First-principles data

1. amorphous InGaZnO4 with a surface OH concentration of 6.9 per nm², reaction O-Zr(C5H5)(NMe2)2* + H2O → O-Zr(C5H5)(NMe2)(OH)* + HNMe2 (co-reactant's ligand exchange; following O-H* + ZrCp(NMe2)3 → O-Zr(C5H5)(NMe2)2* + HNMe2; the grafted Zr is bonded to two O of the surface), 1.16 nm² cell: transition-state theory on rev-vdW-DF2//r2SCAN+rVV10 (remark: r2SCAN+rVV10 missed its lab check on barriers; a higher saddle may lie on the way; a lower path may exist; one patch of a glass that a learned potential made; the products lie above the transition state; the saddle may be that of another motion) log₁₀ of the first-order rate constant for reaction from the adsorbed state, in s⁻¹, at 300 °C 7.1, log₁₀ of the first-order rate constant for reaction from the adsorbed state, in s⁻¹, at 400 °C 8.0
2. clean (2×2)-reconstructed AlN(000-1) with aluminum adatoms, reaction N2H4(g) → N2H3* + H* (dissociative adsorption; N2H3 goes to the Al adatom and H to the N rest atom) at an adatom and the nearest rest atom (bare Al and bare N), 1.00 nm² cell: transition-state theory on rev-vdW-DF2//r2SCAN+rVV10 (remark: r2SCAN+rVV10 missed its lab check on barriers) log₁₀ of the first-order rate constant for reaction from the adsorbed state, in s⁻¹, at 1100 °C 11.3, log₁₀ of the first-order rate constant for reaction from the adsorbed state, in s⁻¹, at 1350 °C 11.5, log₁₀ of the first-order rate constant for reaction from the adsorbed state, in s⁻¹, at 1600 °C 11.6
3. otherwise passivated Si(110):H surface, reaction Ga(CH3)2* + H* → GaCH3* + CH4(g) (elimination from an adsorbed fragment; the group's CH3 leaves with the other site's H) at two bonded surface atoms (Ge-Ga(CH3)2 and Ge-H), 1.25 nm² cell: transition-state theory on RPBE//r2SCAN+rVV10 (remark: not checked against measurements) base-10 logarithm of the rate constant in s⁻¹ for crossing the activation barrier at 400 °C 0.2, base-10 logarithm of the rate constant in s⁻¹ for crossing the activation barrier at 600 °C 3.1, base-10 logarithm of the rate constant in s⁻¹ for crossing the activation barrier at 800 °C 4.9, base-10 logarithm of the rate constant in s⁻¹ for crossing the activation barrier at 1000 °C 6.2
4. chlorinated α-Al2O3(0001), with 5.1 terminal Cl and 5.1 bridging OH per nm², reaction O-H* + TiCl4 → O-TiCl3* + HCl (first ligand exchange), 1.37 nm² cell: transition-state theory on rev-vdW-DF2//r2SCAN+rVV10 (remark: r2SCAN+rVV10 missed its lab check on barriers) log10 of the first-order rate constant in s⁻¹ for barrier crossing from the adsorbed state at 300 °C -2.7, log10 of the first-order rate constant in s⁻¹ for barrier crossing from the adsorbed state at 400 °C -0.3
5. Ge(110) with a monolayer of F (one on each outermost Ge atom), etch step (*Ge)GeF3 + *Ge-F → *Ge + *Ge + GeF4(g) (GeF4 leaving, with a neighbour's F; once the site has reacted with 2 F2), 1.36 nm² cell: transition-state theory on r2SCAN+rVV10 (remark: this method missed its lab check on barriers) base-10 logarithm of the rate constant k (s⁻¹) for crossing the activation barrier at 25 °C -5.7, base-10 logarithm of the rate constant k (s⁻¹) for crossing the activation barrier at 250 °C 2.2, base-10 logarithm of the rate constant k (s⁻¹) for crossing the activation barrier at 600 °C 6.5
6. bare HfO2(-111) in the monoclinic phase, reaction AlMe2* → AlMe* + Me* (further dissociation; following AlMe3 → AlMe2* + Me*; the grafted Al is bonded to two O of the surface), 1.31 nm² cell: transition-state theory on rev-vdW-DF2//r2SCAN+rVV10 (remark: not checked against measurements) base-10 logarithm of the rate constant in s⁻¹ for crossing the activation barrier at 100 °C 1.1, base-10 logarithm of the rate constant in s⁻¹ for crossing the activation barrier at 200 °C 3.5, base-10 logarithm of the rate constant in s⁻¹ for crossing the activation barrier at 300 °C 5.0, base-10 logarithm of the rate constant in s⁻¹ for crossing the activation barrier at 400 °C 6.1
7. α-cristobalite SiO2(101) slab with 4.9 single Si–OH groups per square nanometer of surface, reaction O-WF5* + HCOOH → O-WF4(O2CH)* + HF (co-reactant's ligand exchange; following O-H* + WF6 → O-WF5* + HF; the grafted W is bonded to one O of the surface), 1.63 nm² cell: transition-state theory on r2SCAN+rVV10 (remark: this method missed its lab check on barriers; a higher saddle may lie on the way; the products lie above the transition state) log10 of the first-order rate constant in s⁻¹ for barrier crossing from the adsorbed state at 300 °C 2.9, log10 of the first-order rate constant in s⁻¹ for barrier crossing from the adsorbed state at 400 °C 4.2
8. clean Si0.75Ge0.25(001)-(2×1) surface, pseudomorphically strained to Si (−1.0% strain), reaction Te (adatom) + Si (top layer) → Te (top layer) + Si (adatom) (an adatom's exchange into the top layer), 2.36 nm² cell: transition-state theory on r2SCAN+rVV10 (remark: not checked against measurements; a bare dimer is flat rather than buckled in some state; one random arrangement of the alloy) lg(k/s⁻¹), intermediate → TS, at 400 °C -1.7, lg(k/s⁻¹), intermediate → TS, at 600 °C 1.7, lg(k/s⁻¹), intermediate → TS, at 800 °C 3.8, lg(k/s⁻¹), intermediate → TS, at 1000 °C 5.3
9. Si(100)-(2×1) surface with one NH2 and one H per dimer (all NH2 on the same side of the dimer row), etch step (*Si)2(*SiH)Si(NH2) + HCl(g) → (*Si)2SiCl(NH2) + *SiH2 (HCl breaking the Si-Si dimer bond), 1.18 nm² cell: transition-state theory on r2SCAN+rVV10 (remark: this method missed its lab check on barriers; a higher saddle may lie on the way; a proton is already shared or passed in the adsorbed state) base-10 logarithm of the first-order rate constant in s⁻¹ for reaction of the adsorbed reactant at 25 °C -8.4, base-10 logarithm of the first-order rate constant in s⁻¹ for reaction of the adsorbed reactant at 250 °C 1.1, base-10 logarithm of the first-order rate constant in s⁻¹ for reaction of the adsorbed reactant at 600 °C 6.2
10. β-Si3N4(0001) with 6.0 NH2 and 6.0 NH per nm², etch step (*N)2(*NH)ZrF + HF(g) + H2O(g) → (*N)2ZrF2···*NH2 + H2O(g) (HF adding across the Zr-N back bond (to *NH), with H2O as the proton's relay; Zr in place of the reacting Si atom; the site also has a dative bond to *NH), 1.50 nm² cell: transition-state theory on HSE06-D3(BJ)//r2SCAN+rVV10 (remark: r2SCAN+rVV10 missed its lab check on barriers; a proton is already shared or passed in the adsorbed state) base-10 logarithm of the first-order rate constant in s⁻¹ for reaction of the adsorbed reactant at 25 °C 2.4, base-10 logarithm of the first-order rate constant in s⁻¹ for reaction of the adsorbed reactant at 250 °C 6.6, base-10 logarithm of the first-order rate constant in s⁻¹ for reaction of the adsorbed reactant at 600 °C 8.7
11. bare GaP(110) slab, etch step *PH2 + *PH → *P + PH3(g) (PH3 forming from PH2 and a neighbouring PH; once the site has reacted with 3 HCl), 1.25 nm² cell: transition-state theory on rev-vdW-DF2//r2SCAN+rVV10 (remark: not checked against measurements; the initial surface may have a lower form; the products lie above the transition state) base-10 logarithm of the rate constant k (s⁻¹) for crossing the activation barrier at 25 °C -12.9, base-10 logarithm of the rate constant k (s⁻¹) for crossing the activation barrier at 250 °C -1.3, base-10 logarithm of the rate constant k (s⁻¹) for crossing the activation barrier at 600 °C 4.9
12. clean bixbyite In2O3(111), ligand transfer O* + POCl3 → O-POCl2* + Cl*, which hands Cl to a top In atom (originally bonded to 5 O), 1.78 nm² cell: transition-state theory on HSE06-D3(BJ)//r2SCAN+rVV10 (remark: not checked against measurements; the ligand ends on another atom) log10 of the rate constant of crossing the barrier in s⁻¹ from the start of the path, 150 °C 8.6, log10 of the rate constant of crossing the barrier in s⁻¹ from the start of the path, 250 °C 9.3, log10 of the rate constant of crossing the barrier in s⁻¹ from the start of the path, 350 °C 9.8
13. otherwise adsorbate-free Ge(111)-2×2 with adatoms, reaction H* + H* → H2(g) (recombinative desorption) at an adatom and the nearest rest atom (Ge-H and Sn-H), 1.66 nm² cell: transition-state theory on HSE06-D3(BJ)//r2SCAN+rVV10 (remark: r2SCAN+rVV10 missed its lab check on barriers) log₁₀ of the first-order rate constant for barrier crossing at 300 °C, in s⁻¹ 2.3, log₁₀ of the first-order rate constant for barrier crossing at 400 °C, in s⁻¹ 3.9, log₁₀ of the first-order rate constant for barrier crossing at 500 °C, in s⁻¹ 5.1
14. bare InAs(110), reaction H2S → SH* + H* (dissociative adsorption), 1.57 nm² cell: transition-state theory on HSE06-D3(BJ)//r2SCAN+rVV10 (remark: r2SCAN+rVV10 missed its lab check on barriers) log₁₀ of the first-order rate constant for reaction from the adsorbed state, in s⁻¹, at 400 °C 5.2
15. 4H-SiC(0001) with 1 ML H (one per top Si), reaction Si-H* + ZnEt2 → Si-ZnEt* + C2H6 (ligand exchange on a hydrogen-ended surface), 0.98 nm² cell: transition-state theory on HSE06-D3(BJ)//r2SCAN+rVV10 (remark: not checked against measurements; on the hexagonally stacked one of this polytype's two terraces) log10 of the first-order rate constant in s⁻¹ for barrier crossing from the adsorbed state at 300 °C -2.2, log10 of the first-order rate constant in s⁻¹ for barrier crossing from the adsorbed state at 400 °C 0.1
16. (010)-oriented YF3 surface, ligand transfer F* + AlCl(CH3)2 → Cl* + AlF(CH3)2, which hands Cl to a top Y atom (originally bonded to 8 F), 1.66 nm² cell: transition-state theory on HSE06-D3(BJ)//r2SCAN+rVV10 (remark: r2SCAN+rVV10 missed its lab check on barriers; a higher saddle may lie on the way; a lower path may exist; the products lie above the transition state) log10 of the first-order rate constant in s⁻¹ for reaction of the adsorbed reactant at 150 °C 8.2, log10 of the first-order rate constant in s⁻¹ for reaction of the adsorbed reactant at 250 °C 9.0, log10 of the first-order rate constant in s⁻¹ for reaction of the adsorbed reactant at 350 °C 9.6
17. bare Ir(111), reaction O2 → O* + O* (dissociative adsorption), 1.02 nm² cell: transition-state theory on RPBE//r2SCAN+rVV10 (remark: r2SCAN+rVV10 missed its lab check on barriers) log₁₀ of the first-order rate constant for reaction from the adsorbed state, in s⁻¹, at 100 °C 10.6, log₁₀ of the first-order rate constant for reaction from the adsorbed state, in s⁻¹, at 200 °C 11.1, log₁₀ of the first-order rate constant for reaction from the adsorbed state, in s⁻¹, at 300 °C 11.5, log₁₀ of the first-order rate constant for reaction from the adsorbed state, in s⁻¹, at 400 °C 11.7
18. unpassivated W(110) surface, reaction NH2* → NH* + H* (ligand's decomposition on a metal; following NH3 → NH2* + H), 1.13 nm² cell: transition-state theory on rev-vdW-DF2//r2SCAN+rVV10 (remark: not checked against measurements) log₁₀ of the first-order rate constant for barrier crossing at 100 °C, in s⁻¹ 7.6, log₁₀ of the first-order rate constant for barrier crossing at 200 °C, in s⁻¹ 8.8, log₁₀ of the first-order rate constant for barrier crossing at 300 °C, in s⁻¹ 9.6, log₁₀ of the first-order rate constant for barrier crossing at 400 °C, in s⁻¹ 10.1
19. otherwise clean (110)-oriented GaAs surface, reaction CH3* + H* → CH4(g) (recombinative desorption) at two bonded surface atoms (In-CH3 and As-H), 1.35 nm² cell: transition-state theory on r2SCAN+rVV10 (remark: this method missed its lab check on barriers; a higher saddle may lie on the way) log₁₀ of the first-order rate constant for barrier crossing at 400 °C, in s⁻¹ 1.6, log₁₀ of the first-order rate constant for barrier crossing at 550 °C, in s⁻¹ 3.6, log₁₀ of the first-order rate constant for barrier crossing at 700 °C, in s⁻¹ 5.1
20. clean (2×2)-reconstructed InN(000-1) with indium adatoms, reaction AlCl3(g) → AlCl2* + Cl* (dissociative adsorption; AlCl2 goes to the N rest atom and Cl to the In adatom) at an adatom and the nearest rest atom (bare In and bare N), 1.30 nm² cell: transition-state theory on rev-vdW-DF2//r2SCAN+rVV10 (remark: r2SCAN+rVV10 missed its lab check on barriers; the saddle may be that of another motion) log₁₀ of the first-order rate constant for reaction from the adsorbed state, in s⁻¹, at 400 °C 8.1, log₁₀ of the first-order rate constant for reaction from the adsorbed state, in s⁻¹, at 550 °C 9.1, log₁₀ of the first-order rate constant for reaction from the adsorbed state, in s⁻¹, at 700 °C 9.8
21. bare RuO2(110), reaction N2H4 → NHNH2* + H* (dissociative adsorption), 1.18 nm² cell: transition-state theory on r2SCAN+rVV10 (remark: this method missed its lab check on barriers; r2SCAN+rVV10's magnetism here may be an artefact) log₁₀ of the first-order rate constant for reaction from the adsorbed state, in s⁻¹, at 100 °C 9.8, log₁₀ of the first-order rate constant for reaction from the adsorbed state, in s⁻¹, at 200 °C 10.4, log₁₀ of the first-order rate constant for reaction from the adsorbed state, in s⁻¹, at 300 °C 10.8, log₁₀ of the first-order rate constant for reaction from the adsorbed state, in s⁻¹, at 400 °C 11.1
22. bare GaAs(110), reaction Te (adatom) + As (top layer) → Te (top layer) + As (adatom) (an adatom's exchange into the top layer), 1.35 nm² cell: transition-state theory on HSE06-D3(BJ)//r2SCAN+rVV10 (remark: not checked against measurements) log₁₀ of the first-order rate constant for barrier crossing at 400 °C, in s⁻¹ 7.1, log₁₀ of the first-order rate constant for barrier crossing at 550 °C, in s⁻¹ 8.1, log₁₀ of the first-order rate constant for barrier crossing at 700 °C, in s⁻¹ 8.8
23. adsorbate-free MgO(100), reaction WF6 → WF5* + F* (dissociative adsorption), 1.41 nm² cell: transition-state theory on RPBE//r2SCAN+rVV10 (remark: r2SCAN+rVV10 missed its lab check on barriers) log₁₀ of the first-order rate constant for reaction from the adsorbed state, in s⁻¹, at 100 °C 2.4, log₁₀ of the first-order rate constant for reaction from the adsorbed state, in s⁻¹, at 200 °C 4.8, log₁₀ of the first-order rate constant for reaction from the adsorbed state, in s⁻¹, at 300 °C 6.3, log₁₀ of the first-order rate constant for reaction from the adsorbed state, in s⁻¹, at 400 °C 7.4
24. a-AlOF, ligand transfer F* + HCOOH → HCOO* + HF, which hands HCOO to a top Al atom (originally bonded to 4 F and 2 O), 1.39 nm² cell: transition-state theory on r2SCAN+rVV10 (remark: this method missed its lab check on barriers; a higher saddle may lie on the way; one site of one small amorphous model; other bonds change too; the barrier may be largely the molecule's release from another site; the products lie above the transition state; the starting site has a lower form) log10 of the first-order rate constant in s⁻¹ for reaction of the adsorbed reactant at 150 °C -13.2, log10 of the first-order rate constant in s⁻¹ for reaction of the adsorbed reactant at 250 °C -8.2, log10 of the first-order rate constant in s⁻¹ for reaction of the adsorbed reactant at 350 °C -4.9
25. bare Al(111), reaction Ti(NMe2)3* → Ti(NMe2)2* + NMe2* (further dissociation; following Ti(NMe2)4 → Ti(NMe2)3* + NMe2*; the grafted Ti is bonded to three Al of the surface), 1.10 nm² cell: transition-state theory on r2SCAN+rVV10 (remark: not checked against measurements; a structure isn't fully relaxed) log₁₀ of the first-order rate constant for barrier crossing at 100 °C, in s⁻¹ 0.9, log₁₀ of the first-order rate constant for barrier crossing at 200 °C, in s⁻¹ 3.4, log₁₀ of the first-order rate constant for barrier crossing at 300 °C, in s⁻¹ 5.0, log₁₀ of the first-order rate constant for barrier crossing at 400 °C, in s⁻¹ 6.1